Simulation summary

Within RPBE//r2SCAN+rVV10, the reaction La* + 3 F* + SiBr4(g) → La vacancy + LaF2Br(g) + SiFBr3(g) at a top La atom (originally bonded to 9 F) on (0001) facet of LaF₃ (1.33 nm² supercell) (remark: r2SCAN+rVV10 missed its lab check on which materials etch) is found to have an overall reaction energy per removed atom of 2.58 eV. Within r2SCAN+rVV10, the etch reaction Co(s) + PF3(g) → Co(PF3)(g) of crystalline Co (space group P63/mmc) (remark: another spin state is close in energy) is found to have an overall reaction energy per removed atom of 3.70 eV. The reaction Hf* + 4 Cl* + PEt3(g) → Hf vacancy + HfCl4(PEt3)(g) at a top Hf atom (originally bonded to 4 O and 3 Cl) on chlorinated (-111) facet of m-HfO₂ carrying 9.2 Cl per square nanometre (1.31 nm² supercell) was studied in HSE06-D3(BJ)//r2SCAN+rVV10 (remark: not checked against measurements; includes the strain of a crowded layer; may include a rearrangement of the surface), where its overall reaction energy per removed atom equals 0.68 eV. The reaction Al* + 3 F* + Ga(NMe2)3(g) → Al vacancy + AlF2(NMe2)(g) + GaF(NMe2)2(g) at a top Al atom (originally bonded to 5 F) on α-AlF3(11-20) (1.39 nm² cell) was studied in rev-vdW-DF2//r2SCAN+rVV10 (remark: r2SCAN+rVV10 missed its lab check on which materials etch), where its overall reaction energy per removed atom equals 3.67 eV. The etch reaction MgO(s) + 2 Hacac(g) → Mg(acac)2(g) + H2O(g) of bulk MgO crystal (space group Fm-3m) was studied in rev-vdW-DF2//r2SCAN+rVV10 (remark: only r2SCAN+rVV10 has a lab check's verdict), where its overall reaction energy per removed atom equals 0.23 eV. Within RPBE//r2SCAN+rVV10, the reaction Ag* + Cl* + NH3(g) → Ag vacancy + AgCl(NH3)(g) at a top Ag atom (originally bonded to 4 Cl) on (100) facet of AgCl (1.81 nm² supercell) (remark: not checked against measurements; the whole slab distorted, so it may not be the real surface) is found to have an overall reaction energy per removed atom of -0.15 eV. The reaction In* + 3 F* + Ga(NMe2)3(g) → In vacancy + InF2(NMe2)(g) + GaF(NMe2)2(g) at a top In atom (originally bonded to 3 O and 3 F) on fluorinated bixbyite In₂O₃(111), F areal density 3.4 × 10¹⁴ cm⁻² (1.78 nm² supercell) was studied in RPBE//r2SCAN+rVV10 (remark: r2SCAN+rVV10 missed its lab check on which materials etch), where its overall reaction energy per removed atom equals 3.41 eV. Within rev-vdW-DF2//r2SCAN+rVV10, the reaction Mo* + Hhfac(g) → Mo(hfac)(g) + 0.5 H2(g) at the added Mo atom (originally bonded to 4 Mo) on Mo(110) carrying one adatom (1.75 nm² supercell) (remark: not checked against measurements) is found to have an overall reaction energy per removed atom of 3.54 eV. The reaction Ni* + 2 Cl* + 2 N2H4(g) → Ni vacancy + NiCl2(N2H4)2(g) at a top Ni atom (originally bonded to 5 Cl) on NiCl2(10-14) (1.44 nm² cell) was studied in ωB97M-V//r2SCAN+rVV10 (remark: not checked against measurements; another spin state is close in energy), where its overall reaction energy per removed atom equals 0.94 eV. The etch reaction MgF2(s) + 2 pyridine(g) → MgF2(py)2(g) (py = pyridine) of bulk MgF₂ crystal (space group P42/mnm) was studied in rev-vdW-DF2//r2SCAN+rVV10 (remark: only r2SCAN+rVV10 has a lab check's verdict), where its overall reaction energy per removed atom equals 1.42 eV. The reaction Ga* + 3 F* + 3 SiI4(g) → Ga vacancy + GaI3(g) + 3 SiFI3(g) at a top Ga atom (originally bonded to 3 F and 2 O) on fluorinated β-Ga2O3(010), with 11.6 F per nm² (1.37 nm² cell) was studied in rev-vdW-DF2//r2SCAN+rVV10 (remark: r2SCAN+rVV10 missed its lab check on which materials etch; the surface is metastable, as it has a lower form), where its overall reaction energy per removed atom equals 0.78 eV. Within HSE06-D3(BJ)//r2SCAN+rVV10, the reaction Cu* + 2 Cl* + TMEDA(g) → Cu vacancy + CuCl2(TMEDA)(g) (TMEDA = tetramethylethylenediamine) at a top Cu atom (originally bonded to 4 Cl) on (001) facet of CuCl₂ (1.67 nm² supercell) (remark: not checked against measurements; a lower magnetic state may exist; its electronic state is in doubt) is found to have an overall reaction energy per removed atom of 1.77 eV. Within RPBE//r2SCAN+rVV10, the reaction Hf* + 4 F* + 3 Al(CH3)3(g) → Hf vacancy + HfF(CH3)3(g) + 3 AlF(CH3)2(g) at a top Hf atom (originally bonded to 6 F) on amorphous HfOF2 (1.39 nm² cell) (remark: r2SCAN+rVV10 missed its lab check on which materials etch; one site of one small amorphous model) is found to have an overall reaction energy per removed atom of 1.60 eV. The reaction Al* + 3 F* + 3 Hhfac(g) → Al vacancy + Al(hfac)3(g) + 3 HF(g) at a top Al atom (originally bonded to 3 F and 3 O) on fluorinated α-phase Al₂O₃(0001) with 10.2 F per square nanometre (after surface restructuring, in a cell of 1.37 nm²) was studied in HSE06-D3(BJ)//r2SCAN+rVV10 (remark: r2SCAN+rVV10 missed its lab check on which materials etch; the starting site has a lower form; the surface has many rebuilt forms, and lower ones may exist), where its overall reaction energy per removed atom equals 3.07 eV. The reaction Al* + 3 F* + 2 SiI4(g) → Al vacancy + AlFI2(g) + 2 SiFI3(g) at a top Al atom (originally bonded to 4 F and 2 O) on amorphous AlOF model (after surface restructuring, in a cell of 1.39 nm²) was studied in r2SCAN+rVV10 (remark: this method missed its lab check on which materials etch; one site of one small amorphous model), where its overall reaction energy per removed atom equals 5.08 eV. The etch reaction ZrF4(s) + 2 HNMe2(g) → ZrF2(NMe2)2(g) + 2 HF(g) of bulk ZrF₄ crystal (space group C2/c) was studied in r2SCAN+rVV10, where its overall reaction energy per removed atom equals 4.91 eV. The etch reaction SrF2(s) + H2(g) → SrHF(g) + HF(g) of bulk SrF₂ crystal (space group Fm-3m) was studied in r2SCAN+rVV10, where its overall reaction energy per removed atom equals 6.91 eV. The reaction Co* + 2 Cl* + THF(g) → Co vacancy + CoCl2(THF)(g) at a top Co atom (originally bonded to 5 Cl) on (10-14) facet of CoCl₂ (1.49 nm² supercell) was studied in RPBE//r2SCAN+rVV10 (remark: not checked against measurements), where its overall reaction energy per removed atom equals 0.34 eV. The etch reaction ZnO(s) + 2 H(Me2amd)(g) → Zn(Me2amd)2(g) + H2O(g) (Me2amd = N,N'-dimethylacetamidinate) of bulk ZnO crystal (space group P63mc) was studied in rev-vdW-DF2//r2SCAN+rVV10 (remark: only r2SCAN+rVV10 has a lab check's verdict), where its overall reaction energy per removed atom equals 1.14 eV. Within ωB97M-V//r2SCAN+rVV10, the reaction Hf* + 4 F* + 2 Zn(C2H5)2(g) → Hf vacancy + HfF2(C2H5)2(g) + 2 ZnF(C2H5)(g) at a top Hf atom (originally bonded to already come out onto the surface, 6.3 Å from its site, and has 6 F) on m-HfO₂(-111) fluorinated to 18.3 F per nm² (after surface restructuring, in a cell of 1.31 nm²) (remark: r2SCAN+rVV10 missed its lab check on which materials etch; the surface has many rebuilt forms, and lower ones may exist; the surface is metastable, as it has a lower form) is found to have an overall reaction energy per removed atom of 5.17 eV. Within ωB97M-V//r2SCAN+rVV10, the reaction Mg* + 2 Cl* + CF3COOH(g) → Mg vacancy + MgCl(CF3COO)(g) + HCl(g) at a top Mg atom (originally bonded to 5 Cl) on (10-14) facet of MgCl₂ (1.56 nm² supercell) (remark: r2SCAN+rVV10 missed its lab check on which materials etch) is found to have an overall reaction energy per removed atom of 3.18 eV. The reaction La* + 3 Cl* + TMEDA(g) → La vacancy + LaCl3(TMEDA)(g) (TMEDA = tetramethylethylenediamine) at a top La atom (originally bonded to 8 Cl) on (10-10) facet of LaCl₃ (1.96 nm² supercell) was studied in HSE06-D3(BJ)//r2SCAN+rVV10 (remark: not checked against measurements), where its overall reaction energy per removed atom equals 2.88 eV. The reaction Y* + 3 F* + 3 CH3OH(g) → Y vacancy + Y(OCH3)3(g) + 3 HF(g) at a top Y atom (originally bonded to 8 F) on YF3(010) (1.66 nm² cell) was studied in r2SCAN+rVV10 (remark: this method missed its lab check on which materials etch), where its overall reaction energy per removed atom equals 8.34 eV. The reaction Y* + 3 F* + 3 Hhfac(g) → Y vacancy + Y(hfac)3(g) + 3 HF(g) at a top Y atom (originally bonded to 3 O and 3 F) on fluorinated bixbyite Y₂O₃(111), F areal density 3.1 × 10¹⁴ cm⁻² (1.94 nm² supercell) was studied in rev-vdW-DF2//r2SCAN+rVV10 (remark: r2SCAN+rVV10 missed its lab check on which materials etch), where its overall reaction energy per removed atom equals 6.31 eV.